2H-WS2 (P63/mmc) with P on 1.56% of the S sites (5.7×10²⁰ cm⁻³), bulk layered crystal, periodic array of neutral dopants, at the undoped r2SCAN+rVV10 lattice, no spin-orbit coupling by TASK on r2SCAN+rVV10 geometries (remark: not checked against measurements) => energy of the conduction valley at 0.25 of the way from K to H relative to the band edge (undoped host) 0.022 eV, change on doping in the energy of the conduction valley at 0.25 of the way from K to H relative to the band edge 0.005 eV
2H-WS2 (P63/mmc) with Cl on 6.25% of the S sites (2.3×10²¹ cm⁻³), bulk layered crystal, periodic array of neutral dopants, at the undoped r2SCAN+rVV10 lattice, no spin-orbit coupling by LAK on r2SCAN+rVV10 geometries (remark: not checked against measurements; dopant states pin the Fermi level, so the carrier count is an estimate) => energy of the conduction valley at 0.25 of the way from K to H relative to the band edge (undoped host) 0.162 eV
V-doped 2H-MoSe2 (P63/mmc) with 2% of Mo sites substituted (3.2×10²⁰ cm⁻³), bulk layered structure, periodically repeated neutral impurities, r2SCAN+rVV10 lattice of the pure host, spin-orbit coupling not included by r2SCAN on r2SCAN+rVV10 geometries (remark: not checked against measurements) => energy of the conduction valley at 0.25 of the way from K to H relative to the band edge (undoped host) 0.179 eV, change on doping in the energy of the conduction valley at 0.25 of the way from K to H relative to the band edge -0.011 eV, depth of the valence valley at K below the valence band edge (undoped host) 0.323 eV, change on doping in the depth of the valence valley at K below the valence band edge -0.041 eV
nitrogen-doped 2H-WSe2 (P63/mmc) at a doping concentration of 2.0×10²¹ cm⁻³ (6.25% of Se sites), bulk layered structure, periodically repeated neutral impurities, r2SCAN+rVV10 lattice of the pure host, spin-orbit coupling not included by HSE06 on r2SCAN+rVV10 geometries (remark: not checked against measurements; its carriers are neither clearly free nor bound) => energy of the conduction valley at 0.25 of the way from K to H relative to the band edge (undoped host) 0.260 eV, depth of the valence valley at K below the valence band edge (undoped host) 0.192 eV
tantalum-doped 2H-WSe2 (P63/mmc) at a doping concentration of 2.0×10²¹ cm⁻³ (12.5% of W sites), bulk layered structure, periodically repeated neutral impurities, r2SCAN+rVV10 lattice of the pure host, spin-orbit coupling not included by r2SCAN on r2SCAN+rVV10 geometries (remark: not checked against measurements) => energy of the conduction valley at 0.25 of the way from K to H relative to the band edge (undoped host) 0.255 eV, change on doping in the energy of the conduction valley at 0.25 of the way from K to H relative to the band edge 0.045 eV, depth of the valence valley at K below the valence band edge (undoped host) 0.225 eV, change on doping in the depth of the valence valley at K below the valence band edge 0.054 eV
N-doped 2H-WS2 (P63/mmc) with 1.56% of S sites substituted (5.7×10²⁰ cm⁻³), bulk layered structure, periodically repeated neutral impurities, r2SCAN+rVV10 lattice of the pure host, spin-orbit coupling not included by LAK on r2SCAN+rVV10 geometries (remark: not checked against measurements) => energy of the conduction valley at 0.25 of the way from K to H relative to the band edge (undoped host) 0.164 eV, change on doping in the energy of the conduction valley at 0.25 of the way from K to H relative to the band edge -0.064 eV
Br-doped 2H-WS2 (P63/mmc) with 2.08% of S sites substituted (7.7×10²⁰ cm⁻³), bulk layered structure, periodically repeated neutral impurities, r2SCAN+rVV10 lattice of the pure host, spin-orbit coupling not included by TASK on r2SCAN+rVV10 geometries (remark: not checked against measurements; its carriers are neither clearly free nor bound) => energy of the conduction valley at 0.25 of the way from K to H relative to the band edge (undoped host) 0.022 eV
2H-WS2 (P63/mmc) with P on 2.08% of the S sites (7.7×10²⁰ cm⁻³), bulk layered crystal, periodic array of neutral dopants, at the undoped r2SCAN+rVV10 lattice, no spin-orbit coupling by r2SCAN on r2SCAN+rVV10 geometries (remark: not checked against measurements) => energy of the conduction valley at 0.25 of the way from K to H relative to the band edge (undoped host) 0.168 eV, change on doping in the energy of the conduction valley at 0.25 of the way from K to H relative to the band edge 0.002 eV
As-doped 2H-WS2 (P63/mmc) with 2.08% of S sites substituted (7.7×10²⁰ cm⁻³), bulk layered structure, periodically repeated neutral impurities, r2SCAN+rVV10 lattice of the pure host, spin-orbit coupling not included by LAK on r2SCAN+rVV10 geometries (remark: not checked against measurements) => energy of the conduction valley at 0.25 of the way from K to H relative to the band edge (undoped host) 0.163 eV, change on doping in the energy of the conduction valley at 0.25 of the way from K to H relative to the band edge 0.023 eV
Br-doped 2H-MoSe2 (P63/mmc) with 1.56% of Se sites substituted (5.0×10²⁰ cm⁻³), bulk layered structure, periodically repeated neutral impurities, r2SCAN+rVV10 lattice of the pure host, spin-orbit coupling not included by TASK on r2SCAN+rVV10 geometries (remark: not checked against measurements; its carriers are neither clearly free nor bound) => energy of the conduction valley at 0.25 of the way from K to H relative to the band edge (undoped host) 0.033 eV, depth of the valence valley at K below the valence band edge (undoped host) 0.330 eV, change on doping in the depth of the valence valley at K below the valence band edge -0.010 eV
2H-WS2 (P63/mmc) with Nb on 3.12% of the W sites (5.7×10²⁰ cm⁻³), bulk layered crystal, periodic array of neutral dopants, at the undoped r2SCAN+rVV10 lattice, no spin-orbit coupling by TASK on r2SCAN+rVV10 geometries (remark: not checked against measurements) => energy of the conduction valley at 0.25 of the way from K to H relative to the band edge (undoped host) 0.022 eV, change on doping in the energy of the conduction valley at 0.25 of the way from K to H relative to the band edge 0.022 eV